Computed values

r2SCAN+rVV10//rev-vdW-DF2 predicts that an adlayer of CO on Al/Cu-terminated θ-CuAl₂(101) (surface cell area 1.41 nm²) (remark: not checked against measurements; the surface itself rearranges; at best metastable in rev-vdW-DF2) has an average E_ads at 14.9 adsorbates/nm², negative for exothermic adsorption of -0.66 eV.

rev-vdW-DF2 predicts that P(CH₃)₃ adsorbed on the η2-phase CuAl (001) surface, Al/Cu-terminated, in the b < c < a cell setting (surface cell area 1.23 nm²) (remark: not checked against measurements) has an average E_ads at 0.8 adsorbates/nm², negative for exothermic adsorption of -1.37 eV, an average E_ads at 1.6 adsorbates/nm², negative for exothermic adsorption of -1.32 eV, an average E_ads at 2.4 adsorbates/nm², negative for exothermic adsorption of -1.23 eV and an average E_ads at 3.2 adsorbates/nm², negative for exothermic adsorption of -1.02 eV.